First-principles data

* WTlOBr4 [P-1], P substituting for O, 1 in 4: r²SCAN mean density of states in a window of roughly ±0.4 eV centred on EF 0.436 states/eV per atom
* ZrCr6P4 (zirconium chromium phosphide) [P-6m2], neutral zirconium antisite on the chromium site (11-fold site), 33-site supercell: r²SCAN mean density of states in a window of roughly ±0.4 eV centred on EF 0.649 states/eV per atom, spin polarisation near the Fermi level 17.42 %, cell spin magnetic moment 17.76 μ_B, highest spin magnetic moment among all atomic sites 2.097 μ_B
* YSi3 (yttrium silicide) [I4/mmm], cadmium-for-yttrium substitution (site 2 of 2), substituted fraction x = 1/8: r²SCAN (remark: doubtful) mean density of states in a window of roughly ±0.4 eV centred on EF 0.346 states/eV per atom
* Mo5CrC6 (molybdenum chromium carbide) [Imm2], sulfur-for-carbon substitution (next to 1 Cr and 5 Mo), substituted fraction x = 1/12: r²SCAN mean density of states in a window of roughly ±0.4 eV centred on EF 0.241 states/eV per atom
* Pd4SnPb intermetallic [Pmn2_1]: PBEsol mean density of states in a window of roughly ±0.4 eV centred on EF 0.406 states/eV per atom, formation energy referenced to the Pnma phases of Pd2Sn and Pd2Pb 10.20 meV/atom
* YRh2Zn3 [P6/mmm]: GAM mean density of states in a window of roughly ±0.4 eV centred on EF 0.686 states/eV per atom
* cubic perovskite strontium ferrate(IV), ruthenium-for-iron substitution, substituted fraction x = 1/7: r²SCAN mean density of states in a window of roughly ±0.4 eV centred on EF 0.172 states/eV per atom, spin polarisation near the Fermi level 5.34 %, cell spin magnetic moment 26.89 μ_B, highest spin magnetic moment among all atomic sites 3.345 μ_B
* La3RhIn3Si2 [P31m], Pb substituting for In, 1 in 9: r2SCAN+SOC mean density of states in a window of roughly ±0.4 eV centred on EF 0.433 states/eV per atom
* MgAgCu2 intermetallic [I-4m2], neutral copper monovacancy (site 2 of 2), 32-site supercell: PBEsol mean density of states in a window of roughly ±0.4 eV centred on EF 0.296 states/eV per atom
* CaPd2Ga3 [P6/mmm]: r²SCAN mean density of states in a window of roughly ±0.4 eV centred on EF 0.406 states/eV per atom
* Hf3NbAl2C2 [P3m1]: MS2 mean density of states in a window of roughly ±0.4 eV centred on EF 0.320 states/eV per atom
* TiMo3N4 (titanium molybdenum nitride) [P3m1]: PBEsol mean density of states in a window of roughly ±0.4 eV centred on EF 0.406 states/eV per atom
* VRuCoSi3 (vanadium ruthenium cobalt silicide) [R3m], neutral cobalt monovacancy, 24-site supercell: r²SCAN mean density of states in a window of roughly ±0.4 eV centred on EF 0.522 states/eV per atom
* Ta3Mo13 intermetallic [Amm2], scandium-for-tantalum substitution (site 1 of 2), substituted fraction x = 1/6: r²SCAN mean density of states in a window of roughly ±0.4 eV centred on EF 0.516 states/eV per atom
* Heusler TiPd2Al, scandium-for-titanium substitution, substituted fraction x = 1/8: PBEsol mean density of states in a window of roughly ±0.4 eV centred on EF 0.709 states/eV per atom
* Hf3TaSe8 (hafnium tantalum selenide) [P-3m1], neutral oxygen at an interstitial site, 36-site supercell: MS-PBEl mean density of states in a window of roughly ±0.4 eV centred on EF 0.219 states/eV per atom